Simulation summary

optB88-vdW predicts that In<sub>6</sub>AlAs<sub>4</sub>Sb<sub>3</sub> (space group R3m, No. 160) has a computed energy of the lowest unoccupied state relative to the highest occupied state of 0.000 eV.

r²SCAN gives Li<sub>2</sub>O(110) surface (space group Fm-3m, No. 225) (14.6 Å thick film) an ionization energy of 5.1 eV.

PBEsol predicts that a neutral F vacancy in CsFeGaF6 (space group P312) (27-atom cell, from the pure elements) has an E<sub>f</sub> of 4.4 eV.

r²SCAN gives a neutral Hf-on-Ni antisite in HfNi2As2 (space group P-3m1) (30-atom cell) an avg. 1NN radial relaxation around the defect (+ outward, − inward) of 0.221 angstrom and a displacement d<sub>max</sub> of the most displaced host atom of 0.731 angstrom.

r²SCAN+SOC gives Y<sub>2</sub>PdGa (space group P4/mmm, No. 123) a near-Fermi-level density of states (DOS, window half-width ≈ 0.2 eV) of 0.540 states/eV per atom and a Fermi velocity averaged over the Fermi surface of 4.459 10⁵ m/s.

mBEEF gives an ultrathin sheet of SnMoSe<sub>4</sub> (space group Cm, No. 8) (thickness 1 layer) a near-Fermi-level density of states (DOS, window half-width ≈ 0.2 eV) of 0.334 states/eV per atom.

PBEsol gives Co<sub>6</sub>Al<sub>5</sub>Ge (space group Cmmm, No. 65) (remark: without LO-TO splitting) a highest optical phonon frequency at Γ of 390 cm^-1.

HSE06 predicts that BaMg<sub>2</sub>Ag<sub>2</sub>Ga<sub>2</sub>(10-11) surface (space group R-3m, No. 166) (7.8 Å thick film) has a workfunction of 3.7 eV.